First-principles data

formula & symmetry & theory & compression modulus [GPa] \\
\hline
Ra2P2S6 & P21/c & DFT-r2SCAN & 22 \\